PBEsol (partly with r2SCAN force constants) + T-matrix gives Sb on Al's site in wurtzite AlN (P63mc) (charge -2) (remark: not checked against measurements; the defect's scattering is probably a little low; a charged defect's resonance can depend on the cell's size; from a small supercell, whose images affect the defect strongly) a ν_res, lowest resonant scattering frequency of phonons, sharp or broad, from phase shifts of 2.2 THz.
HSE06 (partly with r2SCAN force constants) + T-matrix predicts that a vacancy on C's site in 4H-SiC (P63mc) (4H polytype, hexagonal (h) C site, charge +2) (remark: not checked against measurements; the defect's scattering is probably a little low; a charged defect's resonance can depend on the cell's size; from a small supercell, whose images affect the defect strongly; a lower structure may have been missed; this charge state may not be the stable one) has a ν_res, lowest resonant scattering frequency of phonons, sharp or broad, from phase shifts of 5.5 THz.